Crystal & Theory & Remark & Result \\
\hline
an O vacancy holding one H in amorphous In-W oxide (In:W = 14:1) & HSE06 (relaxed in HSE06) & a learned potential made the glass; not checked against measurements; only 6 of 12 sites gave a value & spread (1σ) over sites in the reaction energy per H of H₂ gas filling the vacancy, with charge +2 empty and +1 filled and the Fermi energy at the CBM 0.21 eV \\
substitutional hydrogen on an oxygen site, H_O, in amorphous indium silicon zinc oxide (In:Si:Zn = 3:1:2) & DFT-r2SCAN & a learned potential made the glass; not checked against measurements & spread (1σ) over sites in the reaction energy per H of H₂ gas filling the vacancy, with charge 0 empty and +1 filled and the Fermi energy at the CBM 0.59 eV; spread (1σ) over sites in the reaction energy per H of H₂ gas filling the vacancy, with charge +2 empty and +1 filled and the Fermi energy at the CBM 0.33 eV \\